- cubic ThO2, at p = 9 GPa: DD-RSH-CAM calculated Eg (direct) 7.527 eV; vs experiment: ThO2 (Fm-3m) at ambient pressure: band gap 5.5 eV (approximate)
- H1 Rb1 S1 [#87], using the CsHS cell parameters: HSE06 calculated Eg (direct) 4.027 eV
- ordered KI0.25Cl0.25Br0.5 [#82]: PBEsol static dielectric constant κ 3.6
- ordered MoSe0.25Te1.75 [#8]: r²SCAN+rVV10 harmonic average of the effective mass of holes over crystal directions 1.593 m₀
- C2 P1 Ta3 [#194]: HSE12s V/N 12.4 Å³ per atom
- ordered Cd0.25Hg0.75S0.25Te0.75 [#160]: PET-MAD-S 1.6 (machine-learned potential) c44 10.54 GPa, ν_VRH 0.361, isotropic aggregate VP 2.877 km/s, polycrystalline transverse sound velocity 1.342 km/s, Debye temperature derived from elastic moduli 140.3 K
- Cs2AuInH6 [Cm]: PBEsol (remark: doubtful) CBM effective mass 0.71 m₀
- Hf2 S6 Ti1 [#164], biaxially strained by +1% in the (0001) plane: PBEsol+DMFT calculated Eg 0.74 eV
- Ir7 Ti1 [#225], biaxially strained by -1% in the (001) plane: PBEsol (remark: without LO-TO splitting) ω_max(Γ) 224 cm^-1
- KLuSe2 [P-3m1]: r2SCAN minimum optical phonon frequency ω_min at the Γ point (imaginary modes negative) 80.99 cm^-1, mean electronic dielectric constant ε∞ 4.967, long-wavelength refractive index n∞ averaged over polarisation directions 2.229, birefringence Δn (ne − no) -0.288
- Hf2 Li3 Se6 Zr1 [#162]: AM05+SOC DOS near EF (about ±0.4 eV) 0.390 states/eV per atom
- Zn2GeO4 [Imma]: r2SCAN calculated Eg 1.89 eV; vs experiment: Zn2GeO4 (willemite, R-3): band gap 4.6 eV
- Bi1 Li1 O1 Se1 [#129]: r2SCAN V/N 17.8 Å³ per atom
- Hf1 Mg1 Zn1 [#107]: PET-OMat-S (machine-learned potential) (remark: without LO-TO splitting) ω_max(Γ) 221 cm^-1
- Cr1 Pb4 [#229]: AM05 (remark: not the ground state; without LO-TO splitting) ω_max(Γ) 179 cm^-1
- Ba1 Hg1 Rb1 Sb1 [#216]: vdW-DF3-opt2 minimum optical phonon frequency ω_min at the Γ point (imaginary modes negative) 45.51 cm^-1
- B4 Pt1 Ti3 [#47], using the V3PtB4 cell parameters: vdW-DF-cx DOS near EF (about ±0.2 eV) 0.378 states/eV per atom
- Ag1 Pt1 W1 [#129]: HSE06 (remark: without LO-TO splitting) ω_max(Γ) 225 cm^-1
- Cd2 K2 O1 Se2 [#12], biaxially strained by -3% in the (010) plane: r²SCAN+rVV10 V/N 23.6 Å³ per atom
- FeAuF6 [R-3], +1.6% biaxial strain in the (10-10) plane: N12-SX calculated Eg 2.36 eV
- BaLaCuO4 [I4mm]: PBEsol c33 179.1 GPa, c44 61.67 GPa, ν_VRH 0.312, isotropic aggregate VP 5.500 km/s, polycrystalline transverse sound velocity 2.873 km/s, Debye temperature derived from elastic moduli 400.1 K
- Au2 Ba1 O2 [#141]: PBEsol bulk modulus 70 GPa
- BaMgN12 [F222]: HSE06 Γ-point frequency of the computational cell's topmost phonon branch 2211 cm^-1
- Ti2Pt2SnSi [P-4m2]: LAK V/N 18.7 Å³ per atom
- ordered KCaI2.5Br0.5 [#1]: PET-OMat-S (machine-learned potential) bulk modulus 12 GPa
- Ca1 Li4 N2 [#141]: vdW-DF2 harmonic average of the effective mass of holes over crystal directions 3.086 m₀
- In1 V3 [#223]: LDA (remark: doubtful) V/N 14.3 Å³ per atom
- vacancy-ordered double perovskite Rb2TiCl6 [Fm-3m]: HISS calculated Eg 4.11 eV
- ordered Hg0.5Zn0.5Se0.75S0.25 [#5]: PET-OMAD-S (machine-learned potential) formation energy -0.45 eV/atom
- Ru1 Zn3 [#194]: HSE03 DOS near EF (about ±0.2 eV) 0.351 states/eV per atom
- Li1 Se2 Y1 [#123]: HSE06 calculated Eg (direct) 1.042 eV
- Al4N3P [Pm]: TASK harmonic average of the effective mass of holes over crystal directions 0.395 m₀